DFT results

formula, symmetry, system, theory, remark, result
FrPbF3, R3c, -, r²SCAN, -, unit cell dimension a 6.912 Å; c-axis lattice parameter 16.40 Å
Hf3SiC, Cmcm, "V_C^{×} center, 30-atom cell, from the pure elements", HSE06, doubtful: it includes the strain energy of another functional's geometry, formation enthalpy 2.50 eV
zirconium nitride Zr6N5, C2/m, "(110) surface plane, 9.3 Å film", PET-MAD-S 1.6 (machine-learned potential), -, surface energy σ 2.50 J/m²
InAl4PSb4, I-4, "(100) surface, 4.8 Å film", PBEsol, -, surface energy σ 0.89 J/m²
Ru-Co-Ni-Al compound Ru2CoNi2Al5, P4/mmm, -, SevenNet-l3i5 (machine-learned potential), -, frequency of the lowest Γ-point optical mode (negative values denote imaginary frequencies) 67.21 1/cm
Ga8P2As3Sb3, P3m1, "V_Ga^{×} center (site 7 of 8), 48-atom cell, from the pure elements", LDA, doubtful: it includes the strain energy of another functional's geometry, formation enthalpy 3.65 eV
barium magnesium sulfide BaMgS2, Pmmn, "(100) surface plane, 12.5 Å film", HSE06, -, calculated band-gap energy 3.54 eV
Mg2ZrTiO6, R3, -, r²SCAN, doubtful, directionally averaged hole effective mass (harmonic mean) 2.159 m₀
yttrium tungsten arsenide YWAs3, P2_1/m, -, PBEsol, -, formation energy from the elements -0.10 eV/atom
double perovskite MoLa2LiO6, -, "S_O center (site 2 of 3), 1 in 24", r2SCAN+rVV10, doubtful, calculated width of the largest electronic gap close to E_F 1.673 eV
Mn-Fe-Co-Pt compound MnFe3Co3Pt, P4mm, "Cu_Mn center, 1 in 4", r²SCAN, not the ground state, electronic density of states near the Fermi level (within about 0.4 eV) 0.798 states/eV per atom; spin polarisation near the Fermi level -61.20 %; total magnetization of the cell 66.17 μB; largest on-site spin moment 3.501 μB
zinc oxide ZnO2, Pa-3, "In_Zn center, 1 in 16", HSE06, -, substitution energy E_sub 0.42 eV